Simulation summary

1. K2Li2SrNiAs2S2 in Pmma: HSE06 theoretical electronic band gap 1.44 eV